First-principles data

Task: estimate the PBEsol on HSE06 geometries result for an O self-interstitial neighboring an O self-interstitial (Oᵢ–Oᵢ) in ordered Hf₀.₅Zr₀.₅O₂ (space group Pc) (polar orthorhombic phase, Hf and Zr in alternate (001) planes, charge -1, spin 1/2, about C1 symmetry, nucleus: O with 1 O at 1.43 Å, 2 Zr at 2.09 to 2.14 Å and 1 Hf at 2.69 Å, part of the defect, 3.09 Å from the atom with the most spin) (remark: this charge is never the stable one).
Answer: ¹⁷O A_iso -0.22 MHz, anisotropic part b of the ¹⁷O hyperfine interaction (A∥ = a_iso + 2b) -0.55 MHz, quadrupolar coupling constant χ of oxygen-17 -16.6 MHz and ∫(ρ↑ − ρ↓) dV over the atom's Voronoi cell 0.002 electrons

Q: What does PBEsol on HSE06 geometries give for a N atom occupying an O lattice site neighboring an O vacancy (N_O–V_O) in InGaZnO₄ (space group P2/m) (Ga and Zn ordered in rows, charge 0, spin 1/2, on the O site with 2 Ga and 2 Zn at a mean 1.99 Å and the O site with 2 Ga and 2 Zn at a mean 2.03 Å, about C1 symmetry, nucleus: O with 2 Ga at 1.88 to 2.07 Å and 2 Zn at 2.02 to 2.04 Å, 2.07 Å from the atom with the most spin) (remark: this charge is never the stable one)?
A: The ¹⁷O A_iso is -54.9 MHz, the anisotropic part b of the ¹⁷O hyperfine interaction (A∥ = a_iso + 2b) is -7.42 MHz, the quadrupolar coupling constant χ of oxygen-17 is 1.91 MHz and the ∫(ρ↑ − ρ↓) dV over the atom's Voronoi cell is 0.057 electrons.

Task: estimate the DD-PBE0 on HSE06 geometries result for a C atom occupying an O lattice site (C_O) in polar orthorhombic HfO₂ (space group Pca2₁) (charge +1, spin 1/2, on the O site with 4 Hf at a mean 2.18 Å, about C1 symmetry, nucleus: O with 4 Hf at 2.14 to 2.22 Å, 2.78 Å from the atom with the most spin) (remark: the electron may be partly the host's own).
Answer: ¹⁷O A_iso -7.88 MHz, anisotropic part b of the ¹⁷O hyperfine interaction (A∥ = a_iso + 2b) -2.86 MHz, quadrupolar coupling constant χ of oxygen-17 -1.23 MHz and ∫(ρ↑ − ρ↓) dV over the atom's Voronoi cell 0.018 electrons

Task: estimate the HSE06 hybrid DFT result for an O self-interstitial (Oᵢ) in sapphire (Al₂O₃) (charge +2, spin 1, about C1 symmetry, nucleus: O with 1 O at 1.33 Å and 3 Al at 1.88 to 2.18 Å, 1.33 Å from the atom with the most spin) (remark: a lower, rearranged state exists; the ground state is unsure).
Answer: ¹⁷O A_iso -13.2 MHz, anisotropic part b of the ¹⁷O hyperfine interaction (A∥ = a_iso + 2b) -20.3 MHz, quadrupolar coupling constant χ of oxygen-17 -15.2 MHz, EFG asymmetry parameter η 0.30, ∫(ρ↑ − ρ↓) dV over the atom's Voronoi cell 0.254 electrons and local s-channel spin population (PAW-sphere projection) 0.004 electrons

Q: What does HSE06 hybrid DFT give for a C atom occupying an O lattice site neighboring a P atom occupying a Si lattice site (C_O–P_Si) in α-quartz SiO₂ (charge 0, spin 1/2, about C1 symmetry, nucleus: O with 2 Si at 1.61 to 1.63 Å, 2.81 Å from the atom with the most spin)?
A: The ¹⁷O A_iso is -4.56 MHz, the anisotropic part b of the ¹⁷O hyperfine interaction (A∥ = a_iso + 2b) is -4.26 MHz, the quadrupolar coupling constant χ of oxygen-17 is -5.20 MHz, the EFG asymmetry parameter η is 0.29, the ∫(ρ↑ − ρ↓) dV over the atom's Voronoi cell is 0.024 electrons and the local s-channel spin population (PAW-sphere projection) is 0.001 electrons.

Q: What does PBEsol on HSE06 geometries give for a Ti atom occupying a Zr lattice site (Ti_Zr) in baddeleyite (ZrO₂) (charge +1, spin 1/2, about C1 symmetry, nucleus: O with 1 Ti at 2.07 Å and 2 Zr at 2.26 to 2.30 Å, with the most spin) (remark: a lower, rearranged state exists)?
A: The ¹⁷O A_iso is -20.2 MHz, the anisotropic part b of the ¹⁷O hyperfine interaction (A∥ = a_iso + 2b) is -78.2 MHz, the quadrupolar coupling constant χ of oxygen-17 is -7.83 MHz and the ∫(ρ↑ − ρ↓) dV over the atom's Voronoi cell is 0.541 electrons.

Task: estimate the r2SCAN on HSE06 geometries result for an O vacancy (V_O) in bixbyite In₂O₃ (space group Ia-3) (charge +1, spin 1/2, about C1 symmetry, nucleus: O with 4 In at 2.15 to 2.28 Å, 2.15 Å from the atom with the most spin) (remark: probably depends on the cell's size; in a test radical the isotropic part was over 25% off the all-electron value).
Answer: ¹⁷O A_iso -63.3 MHz and anisotropic part b of the ¹⁷O hyperfine interaction (A∥ = a_iso + 2b) -5.01 MHz

Task: estimate the r2SCAN on HSE06 geometries result for a Ga atom occupying a Ti lattice site (Ga_Ti) in rutile (TiO₂) (charge 0, spin 1/2, about C1 symmetry, nucleus: O with 1 Ga at 2.04 Å and 2 Ti at 2.14 Å, with the most spin) (remark: in a test radical the isotropic part was over 25% off the all-electron value).
Answer: ¹⁷O A_iso -96.7 MHz and anisotropic part b of the ¹⁷O hyperfine interaction (A∥ = a_iso + 2b) -118 MHz

Q: What does r2SCAN on HSE06 geometries give for an Al atom occupying a Si lattice site (Al_Si) in sinoite (Si₂N₂O) (charge 0, spin 1/2, about C1 symmetry, nucleus: O with 2 Si at 1.61 to 1.64 Å, 2.72 Å from the atom with the most spin) (remark: in a test radical the isotropic part was over 25% off the all-electron value)?
A: The ¹⁷O A_iso is -4.46 MHz and the anisotropic part b of the ¹⁷O hyperfine interaction (A∥ = a_iso + 2b) is -5.63 MHz.

Task: estimate the r2SCAN on HSE06 geometries result for a N atom occupying an O lattice site neighboring an O vacancy (N_O–V_O) in rutile SnO₂ (space group P4₂/mnm) (charge +2, spin 1/2, about C2v symmetry, nucleus: O with 3 Sn at 1.96 to 2.06 Å, 3.32 Å from the atom with the most spin, mean of 2 alike) (remark: in a test radical the isotropic part was over 25% off the all-electron value).
Answer: ¹⁷O A_iso 0.86 MHz and anisotropic part b of the ¹⁷O hyperfine interaction (A∥ = a_iso + 2b) 0.09 MHz

Q: What does DD-PBE0 on HSE06 geometries give for an O vacancy (V_O) in β-Ga₂O₃ (charge +1, spin 1/2, on the O site with 3 Ga at a mean 1.91 Å, about Cs symmetry, nucleus: O with 4 Ga at 1.87 to 2.07 Å, 1.87 Å from the atom with the most spin) (remark: this charge is never the stable one)?
A: The ¹⁷O A_iso is -31.2 MHz, the anisotropic part b of the ¹⁷O hyperfine interaction (A∥ = a_iso + 2b) is -6.12 MHz, the quadrupolar coupling constant χ of oxygen-17 is -2.61 MHz and the ∫(ρ↑ − ρ↓) dV over the atom's Voronoi cell is 0.037 electrons.

Task: estimate the HSE06 hybrid DFT result for a vacancy of Ge in rutile GeO2 (space group P42/mnm) (charge 0, spin 1, about Cs symmetry, nucleus: O with 2 Ge at 1.78 Å, 2.21 Å from the atom with the most spin, mean of 2 alike) (remark: a lower, rearranged state exists; the state is in doubt; the ground state is unsure).
Answer: ¹⁷O A_iso -27.3 MHz, anisotropic part b of the ¹⁷O hyperfine interaction (A∥ = a_iso + 2b) -6.74 MHz, quadrupolar coupling constant χ of oxygen-17 6.85 MHz, EFG asymmetry parameter η 0.88, ∫(ρ↑ − ρ↓) dV over the atom's Voronoi cell 0.084 electrons and local s-channel spin population (PAW-sphere projection) 0.007 electrons